Simulation summary

Sr2PtAu3Ga4 (P-4m2) was studied in r2SCAN, where its principal EFG component V_zz at the Sr site equals 0.92 ×10²¹ V/m², its Sr-site field-gradient asymmetry parameter equals 0.31, its Sr quadrupolar coupling constant C_Q (absolute value) equals 6.82 MHz and its highest NQR transition frequency for Sr equals 1.13 MHz.